rev-vdW-DF2 predicts that Hf2Pt9Ga [P4/mmm] has an electronic density of states near the Fermi level (within about 0.4 eV) of 0.378 states/eV per atom.

HISS+SOC gives Au (gold) [C2/m] an electronic density of states near the Fermi level (within about 0.4 eV) of 0.233 states/eV per atom.

r2SCAN meta-GGA gives Pd5BiAs [P4/mmm] an electronic density of states near the Fermi level (within about 0.4 eV) of 0.505 states/eV per atom.

DFT (PBEsol) gives Al2B4SbAs5 [Cm] an electronic density of states near the Fermi level (within about 0.4 eV) of 0.157 states/eV per atom.

OFR2 gives Y4Bi3 [I-43d] an electronic density of states near the Fermi level (within about 0.4 eV) of 0.971 states/eV per atom.

r2SCAN meta-GGA gives a Sb(Ge) center (next to 6 Hf and 3 Pd) in HfPdGe [P31m] (1 in every 9 substituted) an electronic density of states near the Fermi level (within about 0.4 eV) of 0.312 states/eV per atom.

BEEF-vdW predicts that a H(i)^0 center in Ca6InO8 [Fm-3m] (cell size N_atoms = 30) has an electronic density of states near the Fermi level (within about 0.4 eV) of 0.537 states/eV per atom.

MGGAC predicts that a Vac(Al)^0 center (4-fold site) in Ca2GaAl2 [C2/m] (cell size N_atoms = 30) has an electronic density of states near the Fermi level (within about 0.4 eV) of 0.417 states/eV per atom.

DFT (PBEsol) gives V substituting for Fe (next to 4 Fe and 4 Ga) in D03 Fe3Ga [Fm-3m] (1 in 24) (remark: doubtful) an electronic density of states near the Fermi level (within about 0.4 eV) of 0.982 states/eV per atom, a spin polarisation near the Fermi level of -22.24 %, a cell spin magnetic moment of 43.02 μB and a largest on-site spin moment of 2.384 μB.

DFT-LDA gives Ti8N3O [C2/m] an electronic density of states near the Fermi level (within about 0.4 eV) of 0.776 states/eV per atom.

r²SCAN+SOC gives a Ge(i)^0 center in BaPd6Ge4 [P-6m2] (cell size N_atoms = 33) an electronic density of states near the Fermi level (within about 0.4 eV) of 0.393 states/eV per atom.

r2SCAN meta-GGA predicts that a Vac(Ga)^0 center in Ti5GaSb2 [I4/mcm] (cell size N_atoms = 32) has an electronic density of states near the Fermi level (within about 0.4 eV) of 0.921 states/eV per atom.

rVV10 gives Pd substituting for Ir in UIrSi3 [I4mm] (1 in 5) an electronic density of states near the Fermi level (within about 0.4 eV) of 1.006 states/eV per atom, a spin polarisation near the Fermi level of 62.19 %, a cell spin magnetic moment of 12.17 μB and a largest on-site spin moment of 2.172 μB.

HSE06 hybrid DFT predicts that a neutral Ge vacancy (next to 4 Nb, 1 Sc and 4 Y) in YScNb2Ge2 [P4mm] (24-atom cell) has an electronic density of states near the Fermi level (within about 0.4 eV) of 0.677 states/eV per atom.

WC predicts that an Au(Y) center in YB6 (yttrium hexaboride) [Pm-3m] (1 in every 4 substituted) has an electronic density of states near the Fermi level (within about 0.4 eV) of 0.123 states/eV per atom.

MS1 predicts that a Vac(Si)^0 center (site 2 of 6) in ordered Sn0.5Si3Ge2.5C [P1] (cell size N_atoms = 28) has an electronic density of states near the Fermi level (within about 0.4 eV) of 0.194 states/eV per atom.